DFT results

TDDFT on the F centre (PBE0, in an embedded cluster) gives calcium oxide a band-averaged optical absorption energy of the F centre calculated with TD-DFT of 3.79 eV, a F-centre excitation energy (lowest band component, TD-DFT) of 3.79 eV and a F-center band splitting (TDDFT) of 0.00 eV.